reaction NiCp2(g) + 3 SiH2I2(g) → NiSi2(s) + 2 CpH(g) + SiI2(g) + 4 HI(g) by CCSD(T) with measured sublimation enthalpies and rev-vdW-DF2's formation energy of the solid -> reaction enthalpy at 298 K 2.27 eV
reaction IrH(PF3)4(g) + 1/16 chd(g) → Ir(s) + 4 PF3(g) + 3/8 CH4(g), chd: 1,3-cyclohexadiene by ωB97M(2) with measured sublimation enthalpies (remark: the same calculation in ωB97M-V missed its lab check) -> reaction enthalpy at 298 K 2.70 eV